DFT results

Compound & Symmetry & Case & Method & Remark & Result \\
\hline
elemental fluorine (F) & R-3m & pressurized to 1.5 GPa & r2SCAN+D3(BJ) & doubtful & volume change -12.53 % \\
V$_2$Mo$_2$SSe$_7$ & P3m1 & - & HISS & - & highest spin moment of any atom 1.292 Bohr magnetons \\
ZrPtPb & F-43m & - & GGA-PBEsol & - & E$_{form}$ -0.76 eV/atom \\
spinel ZnGa2O4 & Fd-3m & - & SevenNet-0+D3(BJ) (machine-learned potential) & - & atomic volume 10.6 Å³/atom \\
Ge$_3$SnTe$_4$ & R-3m & - & GGA-PBEsol & - & lowest optical phonon frequency at Γ (imaginary shown as negative) -60.84 cm^-1 \\
Sc2Ge2Se7 & C2/m & - & GGA-PBEsol & without LO-TO splitting & highest Γ-point phonon frequency 261 cm^-1 \\
AsSeCl & P3m1 & at 3 GPa & HSE06+D3 & - & lowest optical phonon frequency at Γ (imaginary shown as negative) 107.6 cm^-1 \\
SiGe & Pmma & - & GGA-PBEsol & - & polycrystalline P-wave velocity 6.303 km s⁻¹; transverse elastic wave velocity in the polycrystal 3.783 km s⁻¹; Debye temperature from elastic constants 449.7 K \\